Simulation summary

Q: What does r2SCAN meta-GGA give for AgNO$_{3}$ (R3m, no. 160)?
A: The bulk modulus is 43 GPa.
As measured, AgNO3 (Pbca) has a bulk modulus of 28.8 GPa.

Task: estimate the r2SCAN meta-GGA result for Ta$_{3}$WMo (C2/m, no. 12).
Answer: bulk modulus 236 GPa

Q: What does r2SCAN meta-GGA give for Ca$_{3}$Al$_{2}$Ge$_{4}$ (C2/m, no. 12)?
A: The bulk modulus is 53 GPa.

Q: What does r2SCAN meta-GGA give for Ni2ZrSi (P63/mmc)?
A: The bulk modulus is 187 GPa.

Q: What does r2SCAN meta-GGA give for BaAlSiF (P4/nmm)?
A: The bulk modulus is 55 GPa.

Task: estimate the r2SCAN meta-GGA result for CuMg$_{2}$IrO$_{6}$ (P2$_{1}$/c, no. 14).
Answer: bulk modulus 132 GPa

Task: estimate the r2SCAN meta-GGA result for SrCaPd4 (F-43m).
Answer: bulk modulus 97 GPa

Q: What does r2SCAN meta-GGA give for rutile-like CoC$_{4}$N$_{6}$?
A: The bulk modulus is 19 GPa.

Task: estimate the r2SCAN meta-GGA result for Ba$_{2}$AgZn$_{2}$ (C2/m, no. 12).
Answer: bulk modulus 26 GPa

Q: What does r2SCAN meta-GGA give for NiRuPt$_{2}$ (Pmmm, no. 47)?
A: The bulk modulus is 240 GPa.

Q: What does r2SCAN+U give for NiMnF$_{6}$ (R-3, no. 148)?
A: The bulk modulus is 40 GPa.

Task: estimate the r2SCAN meta-GGA result for Mg$_{6}$PdIn (P4/mmm, no. 123).
Answer: bulk modulus 54 GPa

Q: What does r2SCAN meta-GGA give for PbZrO3 (Pba2)?
A: The bulk modulus is 121 GPa.
Experimentally, PbZrO3 (orthorhombic (I), Pbam) has a bulk modulus of 154 GPa (K0' fixed at 4, Birch-Murnaghan fit, X-ray diffraction).

Task: estimate the r2SCAN meta-GGA result for Ta4NbMn5 (P4/mmm).
Answer: bulk modulus 250 GPa

Q: What does r2SCAN meta-GGA give for LaAg2Al4Si (P4/nmm)?
A: The bulk modulus is 91 GPa.

Task: estimate the r2SCAN meta-GGA result for Sc$_{3}$Ag$_{3}$Au$_{2}$ (P-62m, no. 189).
Answer: bulk modulus 96 GPa